Simulation summary

Q: What does PBE give for a 2D form of copper dichloride (CuCl2) (uniaxial strain of +3% in the sheet plane, transverse to the shortest primitive vector, no Poisson relaxation) (remark: doubtful)?
A: The net magnetic moment μ is 0.04 Bohr magnetons per atom.

Task: estimate the PBE+D4 result for La2SSe2 [P-6m2] (remark: without LO-TO splitting).
Answer: ω_max(Γ) 326 1/cm

Q: What does r2SCAN give for Mo4AlC3 [P6_3/mmc] (+3% [11-20] uniaxial strain, lateral dimensions fixed)?
A: The D(E) averaged from about 0.4 eV below to about 0.4 eV above EF is 0.580 states/eV per atom, the E_strain is 10.64 meV per atom and the longitudinal stress in uniaxial tension (+) or compression (−) is 9.065 GPa.

Q: What does PET-OMat-S (machine-learned potential) give for CuBiOTe [P4/nmm]?
A: The V/N is 20.0 Å³ per atom.

Q: What does PBE give for MnCd [Pm-3m] (remark: not the ground state)?
A: The density is 7.841 g cm⁻³, the average nearest-neighbor distance is 2.845 Å, the unit-cell parameter a is 3.285 Å and the average Mn-site bond length (8 nearest neighbors) is 2.845 Å.

Q: What does PET-OMat-S (machine-learned potential) give for Al2PAs [P3m1] (+1% uniaxial strain along [11-20])?
A: The E_strain is 0.738 meV per atom and the longitudinal stress in uniaxial tension (+) or compression (−) is 1.081 GPa.

Experimentally, LaCoO3 (phase not stated) has a saturation moment per atom of 0.14 μB (epitaxial film under tensile strain).
Task: estimate the r2SCAN+rVV10 result for cubic LaCoO3 [Pm-3m] (remark: doubtful).
Answer: net magnetic moment μ 0.32 Bohr magnetons per atom

Q: What does PBEsol give for Ga4P3As [Amm2] (+0.75% uniaxial strain along [100])?
A: The longest P–neighbour distance in the first coordination sphere is 2.382 Å and the average lateral strain is -0.172 %.

Task: estimate the LDA result for ordered CuReP0.5As0.5 [P4mm] (same cell size and shape as Cu2Mn2PAs).
Answer: net magnetic moment μ 0.00 Bohr magnetons per atom

Q: What does PBEsol give for PbCdTe2 [Fd-3m]?
A: The E − E(R-3m ordering) is -2.539 meV per atom.

Task: estimate the PBEsol result for KLaHf2O6 [Pmm2].
Answer: electron effective mass m* 0.63 m0

Q: What does mBJ give for ZrSi5C4Ge2 [R3]?
A: The electron effective mass m* is 1.25 m0.

Task: estimate the r2SCAN result for MoMnNi2 [P4/mmm] (remark: not the ground state).
Answer: net magnetic moment μ 1.21 Bohr magnetons per atom

Q: What does PBEsol give for Cd6SeTe5 [Cm]?
A: The bulk modulus B0 is 43 GPa.

Task: estimate the PBEsol result for TiBi2AlO6 [R-3] (biaxial ε∥ = -1.2%, (0001) plane).
Answer: D(E) averaged from about 0.2 eV below to about 0.2 eV above EF 0.350 states/eV per atom, E_strain 3.417 meV per atom and mean biaxial stress (tension positive) -3.935 GPa

Task: estimate the PBEsol result for ordered PbZr0.5Ti0.5O3 [P4mm] (biaxial ε∥ = -1%, (100) plane).
Answer: V/N 13.4 Å³ per atom

Task: estimate the SCAN result for ordered Zr0.75Hf0.25O2 [Amm2] (remark: doubtful).
Answer: harmonic mean of the directional hole effective masses 1.554 m0

Task: estimate the r2SCAN result for Ga2AlAs3 [Imm2] (biaxial ε∥ = -0.75%, (001) plane).
Answer: unit-cell parameter a 3.984 Å, unit-cell edge length b 11.94 Å, c-axis lattice parameter 5.703 Å, density 4.788 g cm⁻³, average nearest-neighbor distance 2.447 Å and shortest center-to-vertex distance in the Al coordination polyhedron 2.447 Å

Q: What does PET-OMat-S (machine-learned potential) give for ordered CdS0.5Se0.5 [P-4m2] (biaxial ε∥ = +3%, (001) plane) (remark: without LO-TO splitting)?
A: The ω_max(Γ) is 226 1/cm.

Task: estimate the MACE-MPA-0 (machine-learned potential) result for ZrTa2C3 [C2/m] (biaxial ε∥ = +1.5%, (001) plane).
Answer: V/N 12.0 Å³ per atom

Q: What does rSCAN give for CuSiSb2 [P4/mmm] (under 4 GPa)?
A: The V/N is 19.1 Å³ per atom.

Task: estimate the HSEsol result for LiTi2N3 [Cmcm].
Answer: theoretical band gap 0.55 eV

Task: estimate the r2SCAN result for Ni2Cu3Al3 [C2/m] (+3% biaxial strain in the (010) plane) (remark: doubtful).
Answer: c-axis lattice parameter 6.382 Å and longest Ni–neighbour distance in the first coordination sphere 2.837 Å

Q: What does PBE give for PF4Cl [P4/nmm]?
A: The V/N is 17.6 Å³ per atom.